formula  space group  theory  remark  excess enthalpy over a mechanical mixture of Cm Ga2AlN2P and Cm Ga2AlN2Sb [meV per atom]
Ga4Al2N4SbP  Cm, #8  r2SCAN  doubtful: it includes the strain energy of another functional's geometry  34.30